Compound  System  Functional  Remark  Quadrupole coupling C_Q of ²H [MHz]  Field-gradient asymmetry η
amorphous InGaZnO4 of low density (5.24 g/cm³)  H atom (neighbours In at 1.80 Å (which has 4 O), Zn at 2.17 Å (4 O); nearest O at 2.65 and 2.98 Å) at an O vacancy holding one H (charge +1; as H on metal; the missing O was bonded to 2 In and 2 Zn; nearest metals In at 2.2 Å, Zn at 2.3 Å, Zn at 3.2 Å, In at 3.3 Å and Ga at 3.5 Å)  HSE06 on r2SCAN geometries  such values missed their lab check, which had only other elements; a learned potential made the glass; includes a lasting rearrangement of the glass  0.045  0.26
amorphous In-Ga-Zn oxide (In:Ga:Zn = 1:2:1)  H atom (neighbours Zn at 1.68 Å (which has 3 O), In at 1.98 Å (5 O); nearest O at 2.44 and 2.72 Å) at interstitial H (charge -1; as H on metal; nearest metals Zn at 1.7 Å, In at 2.0 Å, In at 2.6 Å, Zn at 3.0 Å and Ga at 3.1 Å)  LAK on r2SCAN geometries  such values missed their lab check, which had only other elements; a learned potential made the glass; usually not the lowest form at this charge  0.045  0.61